First-principles data

* clean (100)-oriented TiN surface, MoCl5 adsorbed on a full inhibitor layer of 1,2-ethanedithiol (bound by ethanedithiol → C2H5S2* + ½ H2; 3.4 per nm²), less one molecule per cell,, 1.78 nm² cell: r2SCAN+rVV10 (remark: the reference layer relaxed to a lower form) shortest adsorbate–surface Cl–Ti distance (Cl of the adsorbate, Ti of the surface) 2.47 Å, d(Mo_mol···S_inh), shortest 2.51 Å, elevation of the precursor's Mo above the highest non-hydrogen atom of the undisturbed layer 0.3 Å, q_Bader of the adsorbed molecule -1.38 e